{"formula": "monoclinic hafnium oxide", "case": "pair made of substitutional Lu on the Hf site and substitutional Sn on the Hf site (LuHf–SnHf)", "xc": "r2SCAN meta-GGA", "binding energy of the complex for (Lu_Hf-Sn_Hf)^-1 formed from Lu_Hf^-1 + Sn_Hf^0 (energy released on pairing) [eV]": 0.05, "binding energy of the complex for (Lu_Hf-Sn_Hf)^-3 formed from Lu_Hf^-1 + Sn_Hf^-2 (energy released on pairing) [eV]": -0.34}